Computed values

rhombohedral NbTaLi2O6 in R3, neutral point defect Li_i, 40-atom cell by GGA-PBE => largest displacement magnitude among host-lattice atoms 0.447 Å
ceria (CeO2) in Fm-3m, neutral point defect F_i, 24-atom cell by GGA-PBE => largest displacement magnitude among host-lattice atoms 0.108 Å
trigonal Pt4SSe4Te3 in P3m1, neutral point defect O_i, 36-atom cell by PBE+D3(BJ) => largest displacement magnitude among host-lattice atoms 0.440 Å
cubic In4CN3 in Pm-3m, neutral point defect N_i, 32-atom cell by GGA-PBEsol => largest displacement magnitude among host-lattice atoms 0.559 Å
monoclinic AlGa4PSb4 in Cm, neutral point defect F_i, 30-atom cell by GGA-PBE => largest displacement magnitude among host-lattice atoms 0.472 Å
hexagonal In2SeS in P-6m2, neutral point defect Se_i, under +0.8% of biaxial strain in the (0001) plane, 32-atom cell by PBE+D3(BJ) => largest displacement magnitude among host-lattice atoms 1.350 Å
CdO in Fm-3m, neutral Cu interstitial, 32-atom cell by GGA-PBE => largest displacement magnitude among host-lattice atoms 0.387 Å
rhombohedral InSbTe3 in R3m, neutral point defect Sb_i, 35-atom cell by PBE+D3(BJ) => largest displacement magnitude among host-lattice atoms 0.451 Å
orthorhombic TaScBa2O6 in Pmm2, neutral point defect H_i, 30-atom cell by GGA-PBE => largest displacement magnitude among host-lattice atoms 0.284 Å
B2 TlMg, neutral point defect Tl_i, 32-atom cell by GGA-PBEsol => largest displacement magnitude among host-lattice atoms 0.863 Å
monoclinic Pb2Si3C5 in C2, neutral point defect V_C (site 3 of 3), 30-atom cell by GGA-PBE => largest displacement magnitude among host-lattice atoms 0.263 Å
tetragonal Ti2Na2Sb2O in I4/mmm, neutral point defect Sb_i, 35-atom cell by GGA-PBEsol => largest displacement magnitude among host-lattice atoms 0.786 Å
trigonal Al2GaYN4 in P3m1, neutral point defect O_i, 32-atom cell by GGA-PBE => largest displacement magnitude among host-lattice atoms 0.465 Å
NaAlSi in P4/nmm, neutral H interstitial, 24-atom cell by r2SCAN meta-GGA => largest displacement magnitude among host-lattice atoms 0.275 Å
tetragonal BiY2O2 in I4/mmm, neutral point defect Y_i, 25-atom cell by r2SCAN meta-GGA => largest displacement magnitude among host-lattice atoms 0.686 Å
monoclinic Ti2ZrHfO8 in P2, neutral point defect H_i, 36-atom cell by GGA-PBE => largest displacement magnitude among host-lattice atoms 0.432 Å
HfO2 in P42/nmc, neutral O vacancy, 24-atom cell by GGA-PBEsol => largest displacement magnitude among host-lattice atoms 0.073 Å
zinc blende CdSe in F-43m, neutral point defect O_i, 32-atom cell by GGA-PBE => largest displacement magnitude among host-lattice atoms 0.746 Å
cubic IrSi2 in Fm-3m, neutral point defect Ir_i, 48-atom cell by r2SCAN meta-GGA => largest displacement magnitude among host-lattice atoms 0.110 Å
half-Heusler ZrCoSb in F-43m, neutral H interstitial, 24-atom cell by GGA-PBEsol => largest displacement magnitude among host-lattice atoms 0.101 Å
orthorhombic Si2CGe in Pmn2_1, neutral point defect V_Si (4-fold site), 32-atom cell by GGA-PBE => largest displacement magnitude among host-lattice atoms 0.725 Å
triclinic Sb4S3Te3 in P-1, neutral point defect S_i, 30-atom cell by GGA-PBEsol => largest displacement magnitude among host-lattice atoms 0.276 Å
tetragonal Al2Ga2PSb3 in P-4m2, neutral point defect H_i, 32-atom cell by GGA-PBEsol => largest displacement magnitude among host-lattice atoms 0.677 Å
Pt3Ni5Si8 in Pm, neutral Si interstitial, 32-atom cell by GGA-PBE => largest displacement magnitude among host-lattice atoms 1.724 Å